Compound  Symmetry  Case  Method  Remark  Result
Zn$_6$Cd$_2$S$_5$Se$_3$  P3m1, no. 156  V$_{\mathrm{S}}$ (q = 0) center (site 5 of 5), 48-atom cell, from the pure elements  PET-OMat-S+D3(BJ) (machine-learned potential)  -  defect formation energy 3.85 eV
SrRh2Zn  R-3m  (10-10) surface, 7.6 Å film  DFT (r2SCAN)  -  ⟨d$_{NN}$⟩ 2.567 Å; height difference between the highest and lowest nuclei in the film 6.353 Å; closest atom–atom distance 2.408 Å
CoPbO6At  P312, #149  neutral F at an interstitial site (F_{i}), 27-atom cell, from the pure elements  hybrid DFT (HSE06)  doubtful: it includes the strain energy of another functional's geometry  defect formation energy 0.90 eV
VNbZrCaO$_8$  I$\bar{4}$m2, no. 119  -  DFT-PBEsol  -  B$_0$ 144 GPa
pyrochlore Ir$_2$La$_2$O$_7$  -  P$_{\mathrm{O}}$ center (next to 4 La), 1 in 28  DFT (r2SCAN)  -  change in cell volume per atom 2.151 %
alpha-germanium nitride  -  Mn$_{\mathrm{Ge}}$ center (site 2 of 2), 1 in 12  DFT (r2SCAN)  -  lattice parameter a 8.244 Å; c-axis lattice parameter 5.941 Å; mean dopant–neighbour distance over the 4 closest atoms 1.844 Å; change in cell volume per atom 0.380 %
Ta$_2$HfSi$_2$  P4/mbm, no. 127  -  DFT-PBEsol  -  near-Fermi-level density of states (DOS, window half-width ≈ 0.4 eV) 0.294 states/eV per atom
PtCo$_8$Nb$_3$  P3m1, no. 156  Mo$_{\mathrm{Nb}}$ center (next to 12 Co, 1 Nb and 3 Pt), 1 in 9  SOGGA11  not the ground state; doubtful: it includes the strain energy of another functional's geometry  substitutional energy 1.00 eV